DFT results

anatase TiO2 with 2 Bi for Ti and 1 O vacancy in 12 formula units, lowest arrangement found, stress-free, space group P1, the ideal anatase cell's axes a ≤ b, single domain at 0 K and fixed strain; LDA (remark: the same calculation in r2SCAN+rVV10 missed its lab check; the anatase cell is partly reconstructed); smallest principal value of the zero-frequency dielectric tensor: 20.7; principal static dielectric constant ε2 (ε1 ≤ ε2 ≤ ε3): 29.6; static relative permittivity εr (maximum principal value): 31.4
SiH3(NMe2) adsorbed on Ge(100)-(2×1), with one OH and one H on each dimer, and every OH on the same side of the row, molecular adsorbate, areal density 0.78 nm⁻²; HSE06-D3//r²SCAN+rVV10 (remark: not checked against measurements; at best metastable, as a reacted form is lower in r2SCAN+rVV10); adsorption energy E_ads (negative = exothermic): -0.65 eV
rearranged, otherwise clean β-Ga2O3(010) slab with HF adsorbed at an areal density of 7.3 nm⁻², removal of one surface atom as H2O(g), periodic surface cell, 1.37 nm² in area; r²SCAN+rVV10 (remark: not checked against measurements; a rebuilt layer, which a real surface needn't reach; an upper bound); E_removal (easiest site found, any ligands from the surface): 1.79 eV
process e⁻ + HfCl3(NC4H8) → HfCl3 + NC4H8⁻ (dissociative attachment, gas phase), ligand: pyrrolidino; PBE0-D3(BJ)//ωB97X-D3(BJ) (remark: not checked against measurements); 0 K thermochemical limit for the reaction: 3.66 eV
bixbyite In2O3, vacancy on In's site, -3 charge state on the C2 indium site, excluding phonon scattering by free carriers; r²SCAN + T-matrix and Boltzmann transport (remark: this method missed its lab check on dopants that give free carriers; the defect's scattering is probably a little low; the change in the bonds probably reaches beyond the atoms calculated; rough, as it's largely extrapolated to long waves; a lower structure may have been missed; this charge state may not be the stable one); phonon thermal conductivity at 300 K and a defect density of 1 × 10²¹ cm⁻³: 5.09 W/(m K)
a-In–Ga–Zn–O with cation ratio In:Ga:Zn = 5:1:3, O atom (bonded to 2 In, 1 Ga and 1 Zn at 1.90 to 2.30 Å), melt-quench model no. 3, without defects; HSE06 on r²SCAN geometries (remark: such values missed their lab check; a learned potential made the glass); ¹⁷O quadrupolar coupling constant C_Q: 2.11 MHz
4H-SiC, point defect Ni_Si, hexagonal Si position in the 4H lattice, charge q = -1, 3 unpaired e⁻; PBEsol (remark: its small supercell probably lowers the symmetry; from a small supercell, whose images affect the defect strongly); separation between the nickel atom and each of its 3 nearest carbon atoms: 1.96 angstrom; harmonic nickel–carbon stretch constant for the 3 closest carbon atoms: 6.7 eV/Å²; distance between Ni and its 4th closest C neighbour: 1.97 angstrom; Ni–C stretching force constant for the 4th nearest C atom: 6.4 eV/Å²
monoclinic HfO2 (P21/c), interstitial Ag, in its lowest form at each charge; HSE06 (remark: not checked against measurements); lowest principal value of the defect elastic dipole, q = +1, Fermi energy at the valence-band maximum (expansion positive): 8.6 eV; P2 (principal elastic dipole components ordered P1 ≤ P2 ≤ P3, positive = expansive), q = +1, EF = E_VBM: 15.8 eV; highest elastic dipole principal value for the defect with charge +1, Fermi level at the top of the valence band (expansion positive): 19.2 eV
the reaction Ni(PF3)2* → Ni(PF3)* + PF3* on Si-terminated NiSi2(111); optB88-vdW//rev-vdW-DF2 (remark: the same calculation in rev-vdW-DF2 missed its lab check); Ea from the adsorbed reactant: 1.04 eV
a-In–Ga–Zn–O with cation ratio In:Ga:Zn = 3:1:2, In atom (bonded to 4 O and 1 H; to 5 O without the defect; 1.83 Å from the defect) at interstitial H (charge -1; as H on metal; nearest metals Ga at 1.8 Å, In at 1.8 Å, Zn at 2.9 Å, In at 3.0 Å and In at 3.3 Å); LAK on r²SCAN geometries (remark: such values missed their lab check, which had only other elements; a learned potential made the glass; usually not the lowest form at this charge); ¹¹⁵In quadrupole coupling C_Q (eQV_zz/h): -265 MHz
Co(tmeda)Cl2/SiH3N(CH3)2 thermal ALD of CoSi2 on Si-terminated CoSi2(111), doses: 10 Pa for 2 s then 100 Pa for 10 s, with 5 s purges, tmeda: tetramethylethylenediamine; a mean-field microkinetic model on r²SCAN+rVV10//rev-vdW-DF2 (worse than guessing on published processes) (remark: this model missed its lab check; growth from the precursor alone may be false; the precursor already loosens a ligand as it lands; the model has no sink for the precursor's carbon, so any that stays limits growth; some by-products' volatility is assumed; saturation is unsure, as dense layers rebuild the surface; a dose's limit may be the assumed depth at some temperatures); minimum temperature of the ALD window, scanned from 50 to 400 °C: 350 °C
the gas-phase ligand exchange SiH2Cl2 + Al(CH3)3 → SiH2ClCH3 + Al(CH3)2Cl; r²SCAN-D4//ωB97X-D3(BJ) (remark: not checked against measurements); 298 K activation enthalpy for the singlet channel measured from the separated-reactant asymptote: 49.8 kJ/mol
gallium zinc oxide (amorphous, 5 Ga per 1 Zn), Ga atom (bonded to 4 O; to 5 O without the defect; 3.65 Å from the defect) at an O vacancy holding one H (charge +1; as H on metal; the missing O was bonded to 3 Ga; nearest metals Ga at 1.8 Å, Ga at 2.0 Å, Ga at 2.0 Å, Zn at 3.2 Å and Ga at 3.4 Å); HSE06 on r²SCAN geometries (remark: such values missed their lab check; a learned potential made the glass; includes a lasting rearrangement of the glass; the sign means little, as η is near 1); ⁷¹Ga quadrupolar coupling constant C_Q: -14.3 MHz
gaseous Al(SiMe3)Cl2, name: dichloro(trimethylsilyl)aluminium; ωB97M-V//ωB97X-D3(BJ); Al 3p character of the excess-electron orbital in the relaxed anion: 46 %; Al 3s character of the excess-electron orbital in the relaxed anion: 20 %; Cl 3p character of the excess-electron orbital in the relaxed anion: 12 %; Si 3p character of the excess-electron orbital in the relaxed anion: 6 %; proportion of the additional electron's orbital in the relaxed negative ion not described by the free atoms' occupied shells: 9 %; excess-electron orbital RMS radius (optimised anion): 2.2 angstrom
gas-phase reaction TiCp(NMe2)3 + NH3 → TiCp(NH2)(NMe2)2 + HNMe2; PBE0-D3(BJ) (remark: not checked against measurements); enthalpy of reaction at 298 K: 2.1 kJ/mol; entropy of reaction at 298 K and 1 bar: 23 J/(mol K)
amorphous In-Ga-Zn oxide (In:Ga:Zn = 2:2:1), O atom (bonded to 3 In and 1 Zn; 2.71 Å from the defect) at interstitial H (charge -1; as H on metal; nearest metals Zn at 1.9 Å, In at 1.9 Å, In at 2.1 Å, In at 3.2 Å and In at 3.3 Å); r2SCAN (remark: not checked against measurements; a learned potential made the glass; usually not the lowest form at this charge; without the cell's charged background, about 0.2 eV higher per unit of positive charge; with the core hole its sign may differ); initial-state O 1s core-level binding energy shift relative to the O average in the defect-free film: -0.13 eV; O 1s binding energy shift in the initial-state approximation, relative to the same atom without the defect: 0.02 eV
V_O with NH added, near the amorphous SiO2/amorphous InGaZnO4 interface, 0.8 Å into the a-InGaZnO4 from interface 1; HSE06 (remark: one site in one model; a lower structure may be missing; includes a wider rearrangement of the stack; not checked against measurements); ΔE_pass vs. gas-phase N2 and H2 molecules, negative if exothermic, EF at the mid-gap of a-InGaZnO4: 1.01 eV; passivation energy, NH3 in and H2 out, exothermic < 0, Fermi level at amorphous InGaZnO4 mid-gap: 2.12 eV
β-Si3N4(0001) with 6.0 NH2 and 6.0 NH per nm², Al atom (bonded to 3 Cl, and to N of the surface) of intact adsorbed AlCl3, coverage 0.67 per nm²; r²SCAN+rVV10; shortest Al–Cl bond length: 2.13 angstrom; largest bonded Al–Cl distance: 2.14 angstrom; length of the Al-N bond to the substrate: 1.92 angstrom; perpendicular height above the outermost heavy atom of the adsorbate-free substrate: 1.8 angstrom
Al/Cu-terminated Pmmn Cu3Al(010) with a flat, clean surface, primitive surface cell, with the a axis shorter than b; PBEsol + Boltzmann transport (remark: the same calculation in r2SCAN missed its lab check on pure metals); surface diffuseness 1 − p (0 = fully specular): 0.165; surface-scattering contribution to the resistivity–thickness product per surface, thick-film limit, averaged over current directions: 2.29 μΩ cm nm; dρ/d(1/t) per surface in the thick-film limit, J ∥ [100]: 1.31 μΩ cm nm; dρ/d(1/t) per surface in the thick-film limit, J ∥ [001]: 3.27 μΩ cm nm; non-specularity 1 − p of electron scattering, unrelaxed geometry (0 if specular): 0.168; (ρ_film − ρ0)·t/2 for a thick film with two identical, totally diffuse surfaces: 13.85 μΩ cm nm
solid Hf(C5H4Me)2Cl2, molecular crystal, space group Pnma, Z = 4; PBE0-D4//rev-vdW-DF2 (remark: the same calculation in rev-vdW-DF2 missed its lab check on differences between like compounds; melting and decomposition are ignored; this method overstates metal-organics' vapor pressures, on average over tenfold); log10 of the vapor pressure in Pa at 25 °C: -1.1; log10 of the vapor pressure in Pa at 100 °C: 2.4; log10 of the vapor pressure in Pa at 150 °C: 4.0; log10 of the vapor pressure in Pa at 200 °C: 5.3; sublimation temperature at 1 Torr vapor pressure: 367 K
reaction WF2Cl3(g) → WF2Cl2(g) + Cl(g); r²SCAN-D4//ωB97X-D3(BJ) (remark: not checked against measurements); bond cleavage energy at 0 K: 3.61 eV
AlN(0001) with 75% NH2 and 25% NH3 on the top-layer Al sites, surface N atom (bonded to 2 H and Al, and to Al of the adsorbate; accepting an H bond from N, donating 2 H bonds to N; 0.1 Å above the adsorbate-free surface's top heavy atom) beside intact adsorbed AlMe3, adsorbed at a surface density of 1.00 × 10¹⁴ per cm²; HSE06 ΔSCF on r²SCAN+rVV10 geometries (remark: its lab check passed, but had no case like this; the slab has an unscreened polarization field; the slab's own field lowers the top's lines by roughly 0.55 eV against the substrate's); N 1s binding energy (referenced to the vacuum level of the adsorbate-free surface, calibrated to one measured line): 401.97 eV; XPS chemical shift of N 1s from the substrate component: 1.21 eV
reaction Mo(EtCp)* + O* → Mo(cyclo[C(CHCH3)CHCHCHCH])* + OH* on Mo(110); harmonic transition-state theory on rev-vdW-DF2 (remark: this method missed its lab check on barriers; the barrier may be too low, as DFT didn't follow the whole path); log10 of the forward rate constant in s⁻¹ at 200 °C, per site at unit coverages: -3.4; log10 of the forward rate constant in s⁻¹ at 300 °C, per site at unit coverages: -0.6; log10 of the forward rate constant in s⁻¹ at 400 °C, per site at unit coverages: 1.3; lg(k_rev/s⁻¹) at 300 °C, site-normalised, unit coverages: 3.8
Sc replacing Al at the coincidence interface between Al3Sc(111) and Ru(0001), 0.87 nm² per antisite atom, 3:13 coincidence of surface unit cells, 16.1° in-plane rotation, strain in Ru of 2.7% and 2.7%; PBEsol (remark: not checked against measurements; an idealized interface, with no sites tried inside the Ru); solute segregation energy to the energetically preferred site from a substitutional site in bulk Al3Sc (negative if bound): -0.52 eV
reaction 3 RhF6(g) + 17/2 SiH3N(CH3)2(g) → Rh3Si4(s) + 9/2 SiF4(g) + 17/2 HN(CH3)2(g) + 17/2 H2(g); r²SCAN+rVV10//rev-vdW-DF2 (remark: this method missed its lab check, putting depositions too far uphill); electronic contribution to the reaction energy: -50.51 eV; ΔrG at 200 °C, pi = 1 bar for every gas: -55.38 eV; ΔrG at 300 °C, pi = 1 bar for every gas: -56.44 eV; ΔrG at 400 °C, pi = 1 bar for every gas: -57.50 eV
interstitial Au in amorphous Ta50N32O18, optimized from starting points in the largest free-volume pockets, avg. over sites; RPBE on r²SCAN geometries (remark: not checked against measurements; a learned potential made the glass); formation energy with μ_Au = E(bulk Au): 1.19 eV
homogeneous gas reaction in which SiH2I2 and AlH3 swap ligands to yield SiH3I and AlH2I; PBE0-D3(BJ)//ωB97X-D3(BJ) (remark: not checked against measurements); ΔH_rxn at 298 K: -73.6 kJ/mol
non-crystalline Al2O3 with 7.2 surface OH groups per square nanometer, reaction O-H* + SiPh(OMe)3 → O-SiPh(OMe)2* + MeOH (SiPh(OMe)3 = trimethoxy(phenyl)silane), cell footprint 2.22 nm², gas pressure set to 10 Pa; transition-state theory on ωB97M-V//r²SCAN+rVV10 (remark: r2SCAN+rVV10 missed its lab check on sticking probabilities; a higher saddle may lie on the way; a lower path may exist; an unconfirmed saddle; one patch of a glass that a learned potential made; the saddle may be that of another motion; the slab has a lower form; with estimated vibrations); log10 of the site-normalized net reaction rate in s⁻¹ at 150 °C, with competing channels neglected: 4.3; log10 of the site-normalized net reaction rate in s⁻¹ at 250 °C, with competing channels neglected: 4.2; log10 of the site-normalized net reaction rate in s⁻¹ at 350 °C, with competing channels neglected: 4.2; log10 of the site-normalized net reaction rate in s⁻¹ at 450 °C, with competing channels neglected: 4.1
Si vacancy close to the interface of a Si0.5Ge0.5 epilayer pseudomorphically strained to Si(001), 4.9 Å deep in Si0.5Ge0.5 from interface 1, site coordinated by 2 Ge and 2 Si; TASK (remark: one site in one model; the same calculation in HSE06 missed its lab check); effective electron correlation energy, U_eff, of the defect in charge state -1: 0.28 eV
monoclinic (P21/c) Hf0.5Zr0.5O2 with Sc on 12.5% of the cation sites and compensating vacancies on 3.12% of the O sites, clamped to the polar phase's (111) plane at +2% biaxial strain, in its own lowest orientation, one quasi-random Hf14Zr14Sc4O62 cell; r²SCAN+rVV10; effective coordination number (ECN) of O: 3.4; mean bond distance of O to its bonded neighbours: 2.123 angstrom
gas-phase dissociative ionization e⁻ + GeMe3(SMe) → GeMe2(SMe) + CH3⁺ + 2 e⁻; PBE0-D3(BJ)//ωB97X-D3(BJ) (remark: not checked against measurements); 0 K thermochemical limit for the reaction: 13.20 eV
BCl3 on the Si(100)-(2×1):Cl surface, one Cl on every dimer atom, molecular adsorbate, areal density 0.85 nm⁻²; r²SCAN+rVV10 (remark: not checked against measurements); adsorption energy E_ads (negative = exothermic): -0.25 eV